Computed values

Within DFT-PBEsol, the (11-20) face of BaSbAs in No. 156 (14.4 Å film) is found to have a γ_surf of 0.3 J/m2.
The (001) surface of Rh2Pt3 in I4/mmm (9.7 Å film) was studied in AM05 (remark: doubtful: it includes the strain energy of another functional's geometry), where its γ_surf equals 2.3 J/m2.
Within DFT-PBEsol, V(Se)[0] (site 1 of 2) in Y4ZnSe3 in No. 139 (32-atom cell, from the pure elements) is found to have a defect formation enthalpy ΔHf of 4.3 eV.
Within BEEF-vdW, Pb3SnSe4 in I4/mmm (remark: doubtful: the gap is so narrow that the bands may be crossed or inverted) is found to have a calculated smallest direct gap of 0.018 eV.